{"compound": "hydroxylated anatase TiO₂(001) at a terminal OH coverage of 4.7 nm⁻²", "system": "surface Ti atom (bonded to 5 O, and to N of the adsorbate; 1.5 Å below the adsorbate-free surface's top heavy atom) beside intact adsorbed pyridine, adsorbate coverage of 0.78 per nm²", "method": "r2SCAN on r2SCAN+rVV10 geometries", "remark": "the real surface's full reconstruction is left out", "Bader charge of Ti (ground state) [e]": 2.32, "Bader charge of Ti (with the core hole, counting its charge) [e]": 2.11}